{"formula": "HfMnAu4", "sg": "No. 12", "case": "sheared by +1.5% between the [010] and [100] axes", "xc": "r2SCAN", "net magnetization [Bohr magnetons per atom]": 0.7}
{"formula": "anhydrous copper nitroprusside (FeCuC5N6O)", "xc": "r2SCAN", "net magnetization [Bohr magnetons per atom]": 0.1}
{"formula": "VRuPt2", "sg": "P4/mmm", "xc": "PBEsol", "net magnetization [Bohr magnetons per atom]": 0.1}
{"formula": "SrMn2Bi2", "sg": "I4/mmm", "case": "at 0.5 GPa", "xc": "PBEsol", "net magnetization [Bohr magnetons per atom]": 0.0}
{"formula": "NiCo5", "sg": "No. 10", "xc": "optB86b-vdW", "net magnetization [Bohr magnetons per atom]": 1.4}
{"formula": "ZrMoS3Te", "sg": "No. 156", "case": "under 4 GPa", "xc": "LDA", "net magnetization [Bohr magnetons per atom]": 0.0}
{"formula": "InFeB2O6", "sg": "R-3", "case": "-1% uniaxial strain along [11-20]", "xc": "r2SCAN+rVV10", "remark": "not the ground state", "net magnetization [Bohr magnetons per atom]": 0.5}
{"formula": "YMnCoGe2", "sg": "No. 22", "xc": "LAK", "net magnetization [Bohr magnetons per atom]": 1.0}